First-principles data

* beta-trisilicon tetranitride, substitutional carbon on the silicon site adjacent to substitutional aluminum on the silicon site, charge 0, C1 symmetry, local vibrational mode: the 2nd highest of 3: r2SCAN meta-GGA wave number within the harmonic approximation 1227 1/cm, harmonic LVM frequency (defect carbon as ¹³C instead of ¹²C) 1200 1/cm, harmonic frequency ω with nitrogen-15 substituted for one nitrogen-14 atom at a distance of 1.39 Å from the defect's carbon 1221 1/cm
* amorphous SiO2 with 4.1 OH/nm², band of the rock of CH3 bonded to Si (mixed with the motion of the slab's own bonds; antisymmetric Si-C stretch of CH3 bonded to Si; the 3rd highest in wavenumber of 3 such; one mode per cell) at the reacting site after the step O-H* + O-SiMe2(NMe2)* → (O)2SiMe2* + HNMe2 (earlier: SiMe2(NMe2)2 binds at O-H and loses NMe2 as HNMe2), 1.5 nm² supercell: rev-vdW-DF2 (remark: such values missed their lab check in r2SCAN+rVV10; one small patch, and a learned potential made the glass; the product may have lower forms; less sure, as it couples to atoms that were held) wave number (harmonic) 676 1/cm
* ferroelectric orthorhombic hafnium(IV) oxide, hydrogen in an interstitial position adjacent to substitutional carbon on the oxygen site, charge -3, at a 4-fold site of O, C1 symmetry, local vibrational mode: the 2nd highest of 4: PBEsol at r2SCAN's lattice wave number within the harmonic approximation 1240 1/cm
* (2×1) phase of H-covered Si(001), band of the scissor of GeH2 bonded to two Si (one mode per cell) at the reacting site before the step H* + H* → H2(g) (with both atoms from the first of two neighbouring top atoms that aren't dimerised (SiH-H and GeH-H); each site atom also has an outer H), 2.4 nm² supercell: rev-vdW-DF2 wave number (harmonic) 814 1/cm
* 4H-SiC(0001), with one H on each top Si atom, band of the bend of SiH bonded to three C (8 modes per cell) at the reacting site before the step Si-H* + SiMe3(NMe2) → Si-SiMe3* + HNMe2, 1.0 nm² cell: r2SCAN+rVV10 intensity-weighted ⟨ν̃_harm⟩ 785 1/cm, harmonic wavenumber after deuteration (H → D) 585 1/cm
* (0001)-oriented α-Al2O3 with a hydroxylated surface (15.3 bridging OH sites/nm²), band of the bend of OH bonded to two Al (mixed with the Mo-O stretch of O bonded to Al and Mo; the 2nd highest in wavenumber of 5 such; one mode per cell) at the reacting site after the step O-H* + MoCl5 → O-MoCl4* + HCl, 1.4 nm² supercell: rev-vdW-DF2 (remark: such values missed their lab check in r2SCAN+rVV10; the product may have lower forms) wave number (harmonic) 902 1/cm